First-principles data

Formula & Symmetry & System & Functional & Calculated E_g (direct) [eV] & Elastic strain energy [meV per atom] & Shear stress τ [GPa] & lab value \\
\hline
trigonal Te & P3₁21 & sheared by +1.5% between the [0001] and [1-100] axes & HSE03 & 0.762 & 0.652 & 0.426 & unstrained Te (P3121): band gap 0.33 eV (0 K) \\